ScNaS2 [R-3m, No. 166] was studied in DFT (r2SCAN), where its rms thermal displacement of Na atoms parallel to c at 298 K equals 0.114 angstrom, its u_rms of Na perpendicular to c at 298 K equals 0.125 angstrom, its rms thermal displacement of Sc atoms parallel to c at 298 K equals 0.094 angstrom, its u_rms of Sc perpendicular to c at 298 K equals 0.081 angstrom, its rms thermal displacement of S atoms parallel to c at 298 K equals 0.087 angstrom and its u_rms of S perpendicular to c at 298 K equals 0.083 angstrom.